Calculations on sodium lutetium sulfide (R3̄m) (+2.4% shear, axes [11̄00] and [112̄0]) with r2SCAN meta-GGA yield a hole mass (harmonic mean over directions) of 0.569 m_e, an energy relative to the unstrained cell of 1.819 meV/atom and a shear stress of 1.125 GPa.

Calculations on Li₂PbGeSe₄ (I4̄) with PET-MAD-S 1.6 (machine-learned potential) (remark: without LO-TO splitting) yield a top optical phonon of 328 cm-1.

With r2SCAN meta-GGA, we obtain for TiGe (Fm-3m) (remark: without LO-TO splitting) a top optical phonon of 290 cm-1.

With DFT-LDA, we obtain for HgZn₂PBi (P4mm) an elastic constant C11 of 74.42 GPa, an elastic constant C12 of 23.02 GPa, an elastic constant C13 of 29.59 GPa, an elastic constant C33 of 42.39 GPa and an elastic constant C44 of -35.71 GPa.